Calculated properties

compound & case & method & remark & Bader charge of C (ground state) [e] & Bader charge of C (with the core hole, counting its charge) [e] & adsorbate's gain of Bader electrons with the core hole (which overstates the charge transfer) & range of the initial-state C 1s shifts over the like atoms (highest less lowest) [eV] \\
\hline
clean monoclinic ZrO2(-111) slab & C atom (in C12H29N3Ta; bonded to 3 H and C; C-C 1.52 Å; one of 6 alike) of reacted Ta(NtBu)(NEt2)3 (split into C12H29N3Ta (on O and Zr) and C4H10N (on Zr)), at a coverage of 0.56/nm² & r2SCAN on r2SCAN+rVV10 geometries & other products may be lower & -0.01 & -1.08 & 0.12 & 0.31 \\